Simulation summary

Calculations on the removal of one surface atom as TiBr(g) on TiN(100) slab, initially bare, with Br surface coverage of 2.8 atoms per square nanometre (0.71 nm² supercell) with r²SCAN+rVV10 (remark: not checked against measurements; an upper bound) yield a removal energy at the easiest site found, with any ligands taken from the surface of 7.71 eV. With HSE, we obtain for a Vac$_\text{O}$ center in hexagonal lanthana [P$\bar{3}$m1] (O site surrounded by 4 La atoms averaging 2.39 Å away, m$_{tot}$(q = +2) = 0 μB, m$_{tot}$(q = +1) = 1 μB, q = +1 not in its ground-state configuration) (remark: the host also self-traps holes; such energies were too low in their lab check) a vertical photoluminescence energy for hole capture at charge +1 of 2.72 eV and a vertical optical ionization energy, hole to the valence band, initial charge state +2 of 4.92 eV. With LAK on r²SCAN geometries, we obtain for a Zn atom (bonded to 3 O; to 4 O without the defect; 2.47 Å from the defect) at an O vacancy (charge 0; the missing O was bonded to 2 In and 1 Zn; nearest metals In at 2.1 Å, In at 2.2 Å, Zn at 2.5 Å, Zn at 2.8 Å and Zn at 3.6 Å) in amorphous InGaZnO4 of low density (4.75 g/cm³) (remark: such values missed their lab check; a learned potential made the glass) a ⁶⁷Zn NMR quadrupolar coupling parameter C_Q of 58.1 MHz. With CCSD(T)//PBE0-D3(BJ), we obtain for the gas-phase reaction HfCl(OH)3 → Hf(OH)3 + Cl (remark: not checked against measurements) a BDE at 298 K of 512.6 kJ mol⁻¹. Calculations on Al(CH$_{3}$)$_{2}$Br* → Al(CH$_{3}$)Br* + CH$_{3}$* on Mo(111) with rev-vdW-DF2 yield a breaking Al-C bond distance at the TS of 2.70 angstrom, a rigid-slab imaginary frequency at the first-order saddle point, given as a positive number of 28 1/cm, a net Bader charge of the adsorbate at the transition state of -0.49 e and a change in forward activation energy on including zero-point energy of -0.03 eV. Calculations on (dimethylamino)trimethylsilane adsorbed on dried amorphous SiO2, with strained, exposed Si and 1.4 free OH per nm² (1.45 nm² cell) with r²SCAN+rVV10 (remark: not checked against measurements; one patch of a glass that a learned potential made; the slab has a lower form) yield a ΔE$_{ads}$ for the molecularly adsorbed state (negative = stable) of -1.86 eV. Calculations on monoclinic (P21/c) Hf0.5Zr0.5O2 with Ge on 6.25% of the cation sites (stress-free, one quasi-random Hf15Zr15Ge2O64 cell) with HSE06 on r²SCAN+rVV10 geometries (remark: not checked against measurements) yield a calculated electronic band gap (counting any defect levels) of 5.23 eV. Calculations on the reaction SiH4(g) + H* → SiH3* + H2(g) (exchange with a surface group; the molecule's Si atom gives one of its own H atoms to the leaving group, and takes the surface's) at a surface Si atom on H-covered Si(001)-2×1 (2.36 nm² cell) with transition-state theory on ωB97M-V//r²SCAN+rVV10 with a CCSD(T) cluster correction (remark: not checked against measurements) yield a lg(r/s⁻¹) per free surface site, gas → TS, 1 Torr, 400 °C of -12.4, a lg(r/s⁻¹) per free surface site, gas → TS, 1 Torr, 600 °C of -8.2, a lg(r/s⁻¹) per free surface site, gas → TS, 1 Torr, 800 °C of -5.5, a lg(r/s⁻¹) per free surface site, gas → TS, 1 Torr, 1000 °C of -3.6 and a log10 of the rate constant in s⁻¹ from the adsorbed state at 400 °C of -5.3. With optB88-vdW//rev-vdW-DF2, we obtain for the reaction CH3CH2CH2CH* → CH3CH2CH2C* + H* on Al-terminated θ-CuAl2(001) (remark: not checked against measurements) an energy change of the surface reaction, each species adsorbed on its own of 0.30 eV. With rev-vdW-DF2, we obtain for the reaction Mo(N(CH3)2)3N* + H* → Mo(N(CH3)2)2N* + HN(CH3)2* on Mo/N-terminated β-Mo2N(001) (remark: this method missed its lab check) a ΔE‡ from the separately adsorbed reactants of 1.48 eV. With HSE06 on r²SCAN+rVV10 geometries, we obtain for wurtzite-structure AlN containing 12.5 at.% magnesium and 12.5 at.% tin relative to total cations (zero stress, single Al$_{36}$Mg$_{6}$Sn$_{6}$N$_{48}$ SQS, lowest-energy unconstrained switching path found, 48 f.u. reversed) (remark: not checked against measurements) a polarisation switching barrier of 71.6 meV per formula unit. Calculations on R3m InGaZnO$_{4}$ with 11.1% of the Ga atoms replaced by Nb (1.4×10²¹ cm⁻³) (non-SOC calculation, crystal with distinct Ga and Zn layers, ordered array of charge-neutral dopants, local symmetry C$_{s}$, undoped lattice constants from r2SCAN) with HSE06 on r²SCAN geometries (remark: not checked against measurements; another form is close in energy, and other methods may prefer it) yield a penetration of the Fermi level into the rigid conduction band of the undoped host filled with as many electrons of 1.329 eV and a rigid-band DOS at E$_{F}$ of the host at the same n-type carrier concentration of 2e+21 per eV per cm³.